Computed values

At the MVS level, hexagonal YAuIn [P-62m] (remark: doubtful) shows a density of states within about 0.2 eV of the Fermi energy of 0.342 states/eV per atom.

According to PBEsol, orthorhombic Fe4PtNi [Pmmm] (remark: doubtful) has a density of states within about 0.2 eV of the Fermi energy of 0.918 states/eV per atom and an electron spin polarization in an energy window around E_F of -53.99 %.

At the TM level, iron at the zinc position (FeZn) in ilmenite-type ZnSnO3 (1 in 8) shows a M_tot per cell of 4.074 μB and a largest atomic spin magnetic moment of 3.639 μB.

According to HSE06, the (10-11) rhombohedral Ta6Ru7 surface [R-3m] (8.7 Å film) (remark: doubtful: it includes the strain energy of another functional's geometry) has a surface energy of 2.59 J m-2.